First-principles data

At the the RPA on formation and cohesion (on r2SCAN's orbitals) level, orthorhombic CdSbP [I2_12_12_1] shows an atomisation energy per atom within the random phase approximation (RPA) of 2.41 eV/atom and a formation energy E_f at the RPA level of -0.046 eV/atom.